Simulation summary

Crystal; Symmetry; System; measured; Functional; Remark; Result
In2GaSe3; C2/m; Si substituting for Ga, 1 in 6; -; HSE06+D3(BJ); -; "calculated largest eigenvalue gap in the neighborhood of the Fermi level 1.493 eV; calculated E_LUMO − E_HOMO 0.000 eV"
Na2CaSnBr6; R3; Mg substituting for Na (site 2 of 2), 1 in 6; -; revM06; doubtful; calculated largest eigenvalue gap in the neighborhood of the Fermi level 3.181 eV
Cs5F4Cl; C2/m, no. 12; neutral fluorine vacancy (site 1 of 2), cell size N_atoms = 30; -; PBEsol; -; "calculated largest eigenvalue gap in the neighborhood of the Fermi level 4.356 eV; calculated E_LUMO − E_HOMO 0.114 eV"
cinnabar (HgS); P3221, no. 154; -; band gap 2.03 eV (α (cinnabar), 298 K, direct); CAM-B3LYP; -; "calculated largest eigenvalue gap in the neighborhood of the Fermi level 5.273 eV; calculated E_LUMO − E_HOMO 5.273 eV"
ordered In0.625Al0.375As; Pm, no. 6; neutral indium vacancy (site 2 of 5), cell size N_atoms = 32; -; r2SCAN; -; "calculated largest eigenvalue gap in the neighborhood of the Fermi level 0.559 eV; calculated E_LUMO − E_HOMO 0.000 eV"
In3Ga2N5; I-4m2; P substituting for N (next to 4 Ga), 1 in 25; -; DD-RSH-CAM; -; "calculated largest eigenvalue gap in the neighborhood of the Fermi level 0.985 eV; calculated E_LUMO − E_HOMO 0.985 eV"
wurtzite-stannite Cu2MgSiS4; -; silver replacing copper, 1 out of 8; undoped Cu2MgSiS4 (orthorhombic, Pmn21): band gap 3.2 eV; DD-RSH-CAM; -; "calculated largest eigenvalue gap in the neighborhood of the Fermi level 3.672 eV; calculated E_LUMO − E_HOMO 3.672 eV"
In2AlPSb2; Cm; neutral P-on-Al antisite (next to 2 P and 2 Sb), 36-atom cell; -; HSE06; -; "calculated largest eigenvalue gap in the neighborhood of the Fermi level 0.870 eV; calculated E_LUMO − E_HOMO 0.870 eV"
Ta2Ca2O7; Fd-3m, no. 227; -; -; HSE06; -; "calculated largest eigenvalue gap in the neighborhood of the Fermi level 3.791 eV; calculated E_LUMO − E_HOMO 3.791 eV"
Zr3GeO8; I-42m, no. 121; lithium replacing germanium, 1 out of 4; -; r2SCAN+rVV10; -; "calculated largest eigenvalue gap in the neighborhood of the Fermi level 3.803 eV; calculated E_LUMO − E_HOMO 0.026 eV"
InGa5PAs5; Pm; neutral Ga vacancy (site 3 of 5), 24-atom cell; -; HSE06; -; "calculated largest eigenvalue gap in the neighborhood of the Fermi level 0.929 eV; calculated E_LUMO − E_HOMO 0.000 eV"
InSb5Se4Te5; -; neutral Sb-on-Se antisite (site 1 of 4) in a sheet, 30-atom cell; -; r2SCAN; -; "calculated largest eigenvalue gap in the neighborhood of the Fermi level 0.669 eV; calculated E_LUMO − E_HOMO 0.000 eV"
Al4Ga3As7; Cm, no. 8; neutral aluminum vacancy (site 1 of 4), cell size N_atoms = 28; -; HSE06; doubtful: a hybrid seldom loses a moment, so this one has probably kept a false state from its start; "calculated largest eigenvalue gap in the neighborhood of the Fermi level 1.297 eV; calculated E_LUMO − E_HOMO 0.000 eV; total spin moment ms of the cell 0.000 μB; maximum spin magnetic moment on a single atom 0.001 μB"
Tl2ReBr6; C2/m; -; -; HSE06; not the ground state; "calculated largest eigenvalue gap in the neighborhood of the Fermi level 2.051 eV; calculated E_LUMO − E_HOMO 2.051 eV; maximum spin magnetic moment on a single atom 2.221 μB"
GaRaAs; P3m1, no. 156; neutral gallium vacancy, cell size N_atoms = 27; -; HSE06; -; "calculated largest eigenvalue gap in the neighborhood of the Fermi level 0.448 eV; calculated E_LUMO − E_HOMO 0.000 eV"
ordered Mg0.75Hg0.25Se; P-43m, no. 215; sulfur replacing selenium, 1 out of 16; -; r2SCAN; -; "calculated largest eigenvalue gap in the neighborhood of the Fermi level 1.847 eV; calculated E_LUMO − E_HOMO 1.847 eV"